compound; space group; method; remark; formation energy referenced to the P321 phases of GeSiO4 and SnSiO4 [meV/atom]
SnGeSi2O8; P3; rSCAN; doubtful: it includes the strain energy of another functional's geometry; -7.133